At the DFT (PBEsol) level, GeSn3 (I-42d) shows a lowest Γ-point phonon frequency excluding acoustic modes (imaginary reported as negative) of 40.05 cm⁻¹. At the HSE06 hybrid DFT level, In3AlP2Sb2 (P3m1) shows a compression modulus of 56 GPa.